Calculated properties

monoclinic Ti₅S₈ (space group C2/m), +2.4% equibiaxial strain in (001) by r2SCAN meta-GGA => longest distance from S to its first shell of neighbours 2.534 Å, strain normal to the (001) plane -1.089 %
orthorhombic Ge₅S₂Se₃ (space group Immm), external pressure of 1 GPa by DFT (PBEsol) => longest distance from S to its first shell of neighbours 2.725 Å, change in volume -1.378 %
orthorhombic PbZrS₃ (space group Pnma) by DFT (PBE) => longest distance from S to its first shell of neighbours 2.906 Å
Pb2SO5 (space group C2/m), +1% biaxial strain in the (001) plane by r2SCAN meta-GGA => longest distance from S to its first shell of neighbours 1.487 Å, strain normal to the (001) plane -0.775 %
SrCuOS (space group Pm), -3% uniaxial strain along [100] by DFT-LDA => longest distance from S to its first shell of neighbours 2.568 Å, mean transverse strain 1.178 %
TlTi5S8 (space group C2/m), +2.4% biaxial strain in the (001) plane by r2SCAN meta-GGA => longest distance from S to its first shell of neighbours 2.544 Å, strain normal to the (001) plane -2.278 %
Pb6SeS5 (space group C2/m), +1.5% biaxial strain in the (010) plane by DFT (PBE) => longest distance from S to its first shell of neighbours 3.083 Å, strain normal to the (010) plane -1.087 %
orthorhombic Pb₂SSe (space group Pmm2), +1% [010] uniaxial strain by DFT (PBE) => longest distance from S to its first shell of neighbours 3.221 Å, mean transverse strain -0.107 %
orthorhombic VTa₂NbS₈ (space group Pmmm), -2% equibiaxial strain in (001) by DFT (PBEsol) => longest distance from S to its first shell of neighbours 2.460 Å, strain normal to the (001) plane 0.561 %
LiInS2 (space group Pna21) by DFT (PBE) => longest distance from S to its first shell of neighbours 2.502 Å
β-SnS (space group Cmcm), -1.6% uniaxial strain along [001] by rev-vdW-DF2 => longest distance from S to its first shell of neighbours 2.896 Å, mean transverse strain 0.487 %
monoclinic SnPtS₄ (space group C2/m), +2% equibiaxial strain in (100) by PBE+D3(BJ) => longest distance from S to its first shell of neighbours 2.604 Å, strain normal to the (100) plane -2.978 %
Sn4S2TeSe (space group Pm), +2.4% biaxial strain in the (001) plane by rVV10 => longest distance from S to its first shell of neighbours 2.742 Å, strain normal to the (001) plane -1.722 %
PtPdTe2S2 (space group Pm), +1.6% biaxial strain in the (001) plane by r2SCAN+D3(BJ) => longest distance from S to its first shell of neighbours 2.551 Å, strain normal to the (001) plane -5.923 %
MgPbS2 (space group Pmmn) by DFT (PBEsol) => longest distance from S to its first shell of neighbours 3.044 Å
Ce2SnS5 (space group Pbam), -0.5% biaxial strain in the (100) plane by DFT-LDA => longest distance from S to its first shell of neighbours 2.748 Å, strain normal to the (100) plane 0.415 %
orthorhombic SnPb₃S₄ (space group Cmmm), external pressure of 4 GPa by DFT (PBEsol) => longest distance from S to its first shell of neighbours 2.912 Å, change in volume -5.791 %
monoclinic Pd₂Se₃S (space group P2₁), +0.5% [010] uniaxial strain by rev-vdW-DF2 => longest distance from S to its first shell of neighbours 2.389 Å, mean transverse strain -0.326 %
orthorhombic Cs₄Ge₃S₃ (space group Fmm2), external pressure of 1.5 GPa by r2SCAN meta-GGA => longest distance from S to its first shell of neighbours 2.489 Å, change in volume -7.386 %
orthorhombic Sr₂RuO₂S₂ (space group Imm2), +2% equibiaxial strain in (001) by r2SCAN meta-GGA => longest distance from S to its first shell of neighbours 3.341 Å, strain normal to the (001) plane -1.242 %
orthorhombic NbWMo₂S₈ (space group Pmm2), -3% equibiaxial strain in (010) by r2SCAN+D3(BJ) => longest distance from S to its first shell of neighbours 2.431 Å, strain normal to the (010) plane 1.001 %
monoclinic TiSn₃S₆Se₂ (space group Cm), -2.4% equibiaxial strain in (001) by DFT (PBEsol) => longest distance from S to its first shell of neighbours 2.595 Å, strain normal to the (001) plane 1.218 %
monoclinic NbWS₄ (space group Cm), +2% equibiaxial strain in (100) by r2SCAN+D3(BJ) => longest distance from S to its first shell of neighbours 2.495 Å, strain normal to the (100) plane -0.580 %
Sn4Ge4Te9S3 (space group P1), -1.5% uniaxial strain along [100] by rVV10 => longest distance from S to its first shell of neighbours 2.296 Å, mean transverse strain 0.455 %
orthorhombic Sr₂SnS₄ (space group Ama2), -2% [100] uniaxial strain by r2SCAN meta-GGA => longest distance from S to its first shell of neighbours 2.427 Å, mean transverse strain 0.737 %
orthorhombic VW₂NbS₈ (space group Pmm2), -0.8% equibiaxial strain in (010) by PBE+D3(BJ) => longest distance from S to its first shell of neighbours 2.432 Å, strain normal to the (010) plane 0.198 %
orthorhombic CrCS (space group Pmn2₁), -0.5% [001] uniaxial strain by DFT (PBEsol) => longest distance from S to its first shell of neighbours 1.714 Å, mean transverse strain 0.195 %
monoclinic CdZnNb₂S₇ (space group C2), +1.5% equibiaxial strain in (001) by DFT (PBEsol) => longest distance from S to its first shell of neighbours 2.607 Å, strain normal to the (001) plane -1.530 %
monoclinic Zn₄Te₃S (space group Cm), +3% [010] uniaxial strain by DFT (PBEsol) => longest distance from S to its first shell of neighbours 2.478 Å, mean transverse strain -0.879 %
orthorhombic InSbS₄ (space group Cmmm), external pressure of 6 GPa by DFT (PBEsol) => longest distance from S to its first shell of neighbours 2.575 Å, change in volume -7.592 %
HfP2S6 (space group Fdd2) by r2SCAN meta-GGA => longest distance from S to its first shell of neighbours 2.031 Å
orthorhombic Ga₂S₃ (space group Imm2), external pressure of 2 GPa by DFT-LDA => longest distance from S to its first shell of neighbours 2.292 Å, change in volume -4.163 %